DFT-r2SCAN run on amorphous In-Zn-O with In:Zn = 1:2, O atom (bonded to 3 In and 1 Zn; 3.25 Å from the defect) at an O vacancy (charge 0; the missing O was bonded to 3 In and 1 Zn; nearest metals In at 1.2 Å, Zn at 2.1 Å, In at 2.3 Å, In at 3.1 Å and In at 3.2 Å) (remark: such values missed their lab check; a learned potential made the glass; the structure isn't a minimum in HSE06) finished: quadrupole coupling C_Q of ¹⁷O = -2.37 MHz, field-gradient asymmetry η = 0.38
RPBE//rev-vdW-DF2 run on I abstraction from SiI2N(C(CH3)(NCH3))(CH3)* by the Si-terminated RhSi(011) surface (MnP-type, b < a < c) to give SiIN(C(CH3)(NCH3))(CH3)* and I* (remark: the saddle has no imaginary mode on a rigid slab; the top lies below the separated reactants or products) finished: activation barrier from the adsorbed reactant = -0.01 eV